When the 121Sb Mössbauer spectrum of Sb2Se (space group C2/m) is calculated with r²SCAN+rVV10, the mean IS (vs. InSb) is -3.48 mm/s.

We ran r²SCAN+rVV10 on recoil-free γ-ray resonance absorption by antimony-121 in Sr3Ga2Sb4 (space group C2/c, no. 15) and found that its mean IS (vs. InSb) is 0.84 mm/s.

When the 121Sb Mössbauer spectrum of Pd3InSb2 (space group P21/m) is calculated with r²SCAN, the mean IS (vs. InSb) is -0.59 mm/s.

When recoil-free γ-ray resonance absorption by antimony-121 in Ba2PaSb3 (space group C2/m, no. 12) is calculated with r²SCAN+rVV10, the mean IS (vs. InSb) is 0.79 mm/s.

When recoil-free γ-ray resonance absorption by antimony-121 in Sb2Te2Se (space group Pnma, no. 62) is calculated with r²SCAN+rVV10, the mean IS (vs. InSb) is -4.90 mm/s.

We ran r²SCAN+rVV10 on recoil-free γ-ray resonance absorption by antimony-121 in La4GeSb2Te (space group P2/m, no. 10) and found that its mean IS (vs. InSb) is 1.01 mm/s.

We ran r²SCAN on recoil-free γ-ray resonance absorption by antimony-121 in Ti3Pt4Sb4 (space group I-42m, no. 121) and found that its mean IS (vs. InSb) is 1.86 mm/s.

We ran r²SCAN on recoil-free γ-ray resonance absorption by antimony-121 in ZrTiCSb (space group P-6m2, no. 187) and found that its mean IS (vs. InSb) is 0.08 mm/s.

We ran r²SCAN on recoil-free γ-ray resonance absorption by antimony-121 in La2Pd3AgSb4 (space group P-4m2, no. 115) and found that its mean IS (vs. InSb) is 0.63 mm/s.

When recoil-free γ-ray resonance absorption by antimony-121 in ordered SnSb0.8As0.2 (space group I4/mmm, no. 139) is calculated with r²SCAN+rVV10, the mean IS (vs. InSb) is -1.30 mm/s.

When the 121Sb Mössbauer spectrum of Sb3SBr7 (space group Cm) is calculated with r²SCAN+rVV10, the mean IS (vs. InSb) is -8.25 mm/s.

When recoil-free γ-ray resonance absorption by antimony-121 in Sr2Pd4InSb3 (space group P-4m2, no. 115) is calculated with r²SCAN, the mean IS (vs. InSb) is 1.11 mm/s.

When the 121Sb Mössbauer spectrum of U3ZrSb5 (space group P63/mcm) is calculated with r²SCAN+rVV10, the mean IS (vs. InSb) is 0.67 mm/s.

When recoil-free γ-ray resonance absorption by antimony-121 in BiSb2Te3 (space group P-3m1, no. 164) is calculated with r²SCAN+rVV10, the mean IS (vs. InSb) is -4.60 mm/s.

When recoil-free γ-ray resonance absorption by antimony-121 in Hf2SnSb3 (space group P-4m2, no. 115) is calculated with r²SCAN, the mean IS (vs. InSb) is 0.45 mm/s.

We ran r²SCAN+rVV10 on the 121Sb Mössbauer spectrum of U2AuSb4 (space group P-4m2) and found that its mean IS (vs. InSb) is -0.04 mm/s.

When the 121Sb Mössbauer spectrum of MnSb2Se4 (space group C2/m) is calculated with r²SCAN+rVV10, the mean IS (vs. InSb) is -6.28 mm/s.

We ran r²SCAN+rVV10 on recoil-free γ-ray resonance absorption by antimony-121 in NaSb (space group P21/c, no. 14) and found that its mean IS (vs. InSb) is -0.53 mm/s.

We ran r²SCAN on recoil-free γ-ray resonance absorption by antimony-121 in CaRh3Sb2 (space group C2/m, no. 12) and found that its mean IS (vs. InSb) is 2.10 mm/s.

We ran r²SCAN+rVV10 on the 121Sb Mössbauer spectrum of La6ZnSb15 (space group Imm2) and found that its mean IS (vs. InSb) is -0.96 mm/s.

When the 121Sb Mössbauer spectrum of Sr2ScPd4Sb3 (space group P-4m2) is calculated with r²SCAN, the mean IS (vs. InSb) is 1.66 mm/s.

We ran r²SCAN on the 121Sb Mössbauer spectrum of UPdSb2 (space group P4/nmm) and found that its mean IS (vs. InSb) is 0.13 mm/s.

When recoil-free γ-ray resonance absorption by antimony-121 in Cs2Sb4O11 (space group C2/m, no. 12) is calculated with r²SCAN, the mean IS (vs. InSb) is 8.01 mm/s.

We ran r²SCAN+rVV10 on recoil-free γ-ray resonance absorption by antimony-121 in SrCaCuSb2 (space group Cmc21, no. 36) and found that its mean IS (vs. InSb) is 1.03 mm/s.

When the 121Sb Mössbauer spectrum of La2RhPt3Sb4 (space group P-4m2) is calculated with r²SCAN, the mean IS (vs. InSb) is 0.97 mm/s.

When recoil-free γ-ray resonance absorption by antimony-121 in GdYZr2Sb2 (space group I4mm, no. 107) is calculated with r²SCAN+rVV10, the mean IS (vs. InSb) is 2.10 mm/s.

We ran r²SCAN on recoil-free γ-ray resonance absorption by antimony-121 in NiFe3Sb2(PO4)6 (space group R3, no. 146) and found that its mean IS (vs. InSb) is -8.53 mm/s.

When recoil-free γ-ray resonance absorption by antimony-121 in Ba2Pd3InSb4 (space group P-4m2, no. 115) is calculated with r²SCAN+rVV10, the mean IS (vs. InSb) is 0.05 mm/s.

When the 121Sb Mössbauer spectrum of Sb3AsS6 (space group Cmc21) is calculated with r²SCAN+rVV10, the mean IS (vs. InSb) is -5.40 mm/s.

When the 121Sb Mössbauer spectrum of Ba3In2Sb4 (space group Pnnm) is calculated with r²SCAN+rVV10, the mean IS (vs. InSb) is 0.43 mm/s.

We ran r²SCAN+rVV10 on recoil-free γ-ray resonance absorption by antimony-121 in LaZn3Sb3 (space group P63/mmc, no. 194) and found that its mean IS (vs. InSb) is 1.28 mm/s.

When recoil-free γ-ray resonance absorption by antimony-121 in Sr2La4Sb3N2 (space group I4/mmm, no. 139) is calculated with r²SCAN+rVV10, the mean IS (vs. InSb) is 1.49 mm/s.